Calculated properties

compound	theory	work of separation per unit area [J m⁻²]	shortest interfacial contact distance [Å]	interfacial dipole [eV]
P-3m1 SnS₂ (0001) grown on P6₃mc ZnS (10-10) [4H polytype]	r2SCAN+rVV10	0.309	2.55	-0.509